DFT results

[PBEsol+D3(BJ)] CdGa2GeO6 (space group #15) (remark: doubtful): hole eff. mass (directional harmonic avg.) = 6.300 m_0
[r2SCAN meta-GGA] SnGe2SiSe8 (space group #3) (remark: doubtful): hole eff. mass (directional harmonic avg.) = 0.539 m_0